- B₆C in R3̄m, point defect Ga_{C}, 1 out of 8: r2SCAN meta-GGA ΔE_sub 0.84 eV
- CaLa₃Se₄ in Cmmm: r2SCAN meta-GGA a-axis lattice constant 8.602 Å, unit-cell edge length b 12.13 Å, c lattice constant 4.279 Å
- In3GeO6 in Cmc21, neutral O vacancy (site 1 of 4), 40-atom cell, from the pure elements: HSE06 hybrid DFT (remark: doubtful: it includes the strain energy of another functional's geometry) formation energy 2.56 eV
- CuSe₂Cl in P2₁/c, freestanding sheet, 5 monolayers: r2SCAN+D3(BJ) EA 4.96 eV
- Nb₃Rh₇(100) surface in C2/m, film thickness 20.6 Å: DFT-LDA E_vac − EF 4.36 eV
- NbSnPtS₆ in P3m1: HSE06 hybrid DFT DOS within ~0.4 eV of EF 0.185 states/eV per atom
- Pd3Te4 in Fd-3m, S substituting for Te, 12.5% S: DFT (PBEsol) DOS within ~0.4 eV of EF 0.555 states/eV per atom
- Fe₆CoPd₃Ni₂ in P4mm: DFT-LDA DOS within ~0.4 eV of EF 1.010 states/eV per atom, spin polarization around the Fermi energy -58.62 %, largest single-site spin moment (m_max) 2.835 μ_B
- Ba₂Ag₄InSn₃ in P4̄m2, neutral point defect In_{Ba}, 30 atoms/cell: r2SCAN meta-GGA DOS within ~0.4 eV of EF 0.475 states/eV per atom
- La3TiAl2O9 in Cmmm: r2SCAN+D3(BJ)-ATM DOS within ~0.4 eV of EF 0.188 states/eV per atom, spin polarization around the Fermi energy 58.14 %, largest single-site spin moment (m_max) 0.585 μ_B
- ZrPd2Cu in Pmmn: r2SCAN meta-GGA a-axis lattice constant 4.590 Å, unit-cell edge length b 5.570 Å, c lattice constant 4.862 Å
- HfPtSi in P2₁/m, neutral point defect V_{Pt} (next to 6 Hf, 2 Pt and 4 Si), 36 atoms/cell: r2SCAN meta-GGA mean radial displacement of the defect's first coordination shell (positive outward) -0.046 Å, displacement d_max of the most displaced host atom 0.111 Å
- Ca₂ZnNAs in P4/mmm, point defect Si_{As}, 1 out of 6: WC (remark: doubtful: it includes the strain energy of another functional's geometry) ΔE_sub 2.05 eV
- KSnF3 in R-3, (10-11) surface, 21.4 Å film: mBEEF EA 1.34 eV
- KMnCl3 in P4/mbm, (100) surface, 3.4 Å film: HSE06 hybrid DFT (remark: not the ground state) theoretical band gap 3.72 eV
- Ba₂Mg₂Sb₂O in P6₃/mmc, neutral point defect V_{Ba} (3-fold site), 42 atoms/cell: vdW-DF2 (remark: doubtful: the moment doesn't fit the electron count, so bands are partly filled on this k-mesh) total spin magnetic moment of the cell 0.869 μ_B, largest single-site spin moment (m_max) 0.081 μ_B
- petedunnite (CaZnSi₂O₆) in C2/c, point defect In_{Si}, 1 out of 8: HSE06 hybrid DFT theoretical largest eigenvalue gap in the neighborhood of the Fermi level 3.364 eV, theoretical occupied-unoccupied gap 1.939 eV, total spin magnetic moment of the cell 1 μ_B, largest single-site spin moment (m_max) 0.812 μ_B
- Cd4ZnSTe4 in R3m, (11-20) surface, 4.4 Å film: PET-OMAD-S (machine-learned potential) surface energy σ 0.22 J/m2
- RbMg₂Hg₂As₃ in Pmmm: HSE06 hybrid DFT volume per atom 26.7 Å³/atom
- Ge₃Si in P3: DFT (PBEsol) theoretical occupied-unoccupied gap 0.068 eV
- Sc₃Ga₂Al₃N₈ in P3m1, point defect Fe_{Ga} (site 2 of 2), 1 out of 6: DFT (PBEsol) total spin magnetic moment of the cell 5 μ_B, largest single-site spin moment (m_max) 3.579 μ_B
- Pt₅Al₃ in Pbam, point defect Ir_{Pt} (next to 5 Al and 7 Pt), 1 out of 20: r2SCAN meta-GGA ΔE_sub 0.37 eV
- Sc₄PtNi₃(112̄0) surface in R3̄m, film thickness 6.7 Å: MACE-MPA-0 (machine-learned potential) surface energy σ 1.18 J/m2
- MgTi₂C in R3̄m, neutral point defect Mg_{Ti}, relative to the pure elements, supercell of 28 atoms: PET-OMat-S (machine-learned potential) formation energy 1.86 eV
- ZnIn₃AsTe₄ in P1, point defect Cu_{Zn}, 1 out of 4: r2SCAN+D3(BJ)-ATM+SOC (remark: doubtful: it includes the strain energy of another functional's geometry) ΔE_sub 1.22 eV
- La₂BiS(112̄0) surface in R3̄m, film thickness 10.9 Å: HSE06 hybrid DFT (remark: doubtful: it includes the strain energy of another functional's geometry) surface energy σ 0.84 J/m2
- Ag3Te in P63/mmc, (10-10) surface, 10.7 Å film: HSE06 hybrid DFT theoretical lowest direct bandgap 0.843 eV
- UCuBi₂(100) surface in P4/nmm, film thickness 4.5 Å: mTASK (remark: not the ground state) DOS within ~0.2 eV of EF 0.251 states/eV per atom, spin polarization around the Fermi energy 75.40 %, largest single-site spin moment (m_max) 2.830 μ_B
- MnHfF6 in Fm-3m, neutral Hf-on-Mn antisite, 32-atom cell, from the pure elements: r2SCAN+rVV10 (remark: doubtful: the run may have ended in a false, metastable or unconverged electronic or spin state) formation energy 1.97 eV
- Ti3Pt2PdZn2Al in Amm2: HISS (remark: doubtful: the cells may be in different spin or electronic states, so their differences needn't come from the stated change) DOS within ~0.4 eV of EF 0.444 states/eV per atom
- K₂FeCuC₆N₆ in P1̄, neutral point defect V_{K}, relative to the pure elements, supercell of 32 atoms: r2SCAN meta-GGA (remark: doubtful: it includes the strain energy of another functional's geometry) formation energy 4.37 eV
- Sb₄STe₅ in Pm, point defect Br_{Te} (site 2 of 5), 1 out of 20: rVV10 theoretical largest eigenvalue gap in the neighborhood of the Fermi level 0.216 eV, theoretical occupied-unoccupied gap 0.000 eV